Calculated properties

[LDA] Ga3N2P (R3), Ga-site Sn (Sn_Ga) (next to 3 N and 1 P), 1 of 12 replaced: computed gap between filled and empty levels = 0.000 eV
[PBEsol] hexagonal InGaO3 (P63/mmc), Cu substituting for Ga, 1 in 6 (remark: doubtful: two programs disagree under PBEsol): computed gap between filled and empty levels = 0.780 eV